Computed values

sulfur–titanium neutral-atom pair in isolation, lowest-energy state found, with respect to the isolated atoms; scalar-relativistic CCSD(T) (remark: not checked against measurements); interaction energy at a separation of 1.6 Å 0.593 eV; interaction energy at a separation of 1.8 Å -3.045 eV
zinc–tin neutral-atom pair in isolation, lowest-energy state found, with respect to the isolated atoms; scalar-relativistic LDA (remark: not checked against measurements); interaction energy at a separation of 1.3 Å 40.92 eV; interaction energy at a separation of 1.4 Å 26.01 eV; interaction energy at a separation of 1.5 Å 16.47 eV; interaction energy at a separation of 1.6 Å 10.26 eV; interaction energy at a separation of 1.8 Å 3.468 eV; interaction energy at a separation of 2 Å 0.514 eV
arsenic–platinum neutral-atom pair in isolation, lowest-energy state found, with respect to the isolated atoms; scalar-relativistic Hartree-Fock (remark: not checked against measurements; lacks spin-orbit coupling, which matters here); interaction energy at a separation of 1.1 Å 129.9 eV; interaction energy at a separation of 1.2 Å 81.05 eV; interaction energy at a separation of 1.3 Å 50.56 eV; interaction energy at a separation of 1.4 Å 31.18 eV; interaction energy at a separation of 1.5 Å 18.85 eV; interaction energy at a separation of 1.6 Å 11.06 eV
sodium–ruthenium neutral-atom pair in isolation, lowest-energy state found, with respect to the isolated atoms; scalar-relativistic r²SCAN (remark: not checked against measurements); interaction energy at a separation of 0.2 Å 9023.6 eV; interaction energy at a separation of 0.25 Å 5553.6 eV; interaction energy at a separation of 0.3 Å 3616.6 eV; interaction energy at a separation of 0.35 Å 2484.1 eV; interaction energy at a separation of 0.4 Å 1781.8 eV; interaction energy at a separation of 0.45 Å 1305.8 eV